Simulation summary

compound & system & functional & remark & ⁶⁷Zn quadrupole coupling C_Q (eQV_zz/h) [MHz] \\
\hline
low-density a-InGaZnO4 (ρ = 4.75 g/cm³) & Zn atom (bonded to 4 O; 3.54 Å from the defect) at interstitial H (charge +1; as a hydroxyl; nearest metals Ga at 2.4 Å, In at 2.7 Å, Ga at 3.3 Å, Zn at 3.5 Å and Ga at 3.7 Å) & LAK on r2SCAN geometries & such values missed their lab check; a learned potential made the glass & 31.2 \\